Computed values

Compound & Symmetry & Functional & ε2 at 0.5 eV excluding the intraband (Drude) term & ε2 at 0.75 eV excluding the intraband (Drude) term & ε2 at 1 eV excluding the intraband (Drude) term & ε2 at 1.25 eV excluding the intraband (Drude) term & ε2 at 1.5 eV excluding the intraband (Drude) term & ε2 at 2 eV excluding the intraband (Drude) term \\
\hline
LaMgSnBi & Pmmm & r2SCAN+rVV10 & 57 & 41 & 22 & 14 & 11 & 9.3 \\
CaIrGa3Al & Pmma & r2SCAN meta-GGA & 31 & 18 & 17 & 13 & 17 & 29 \\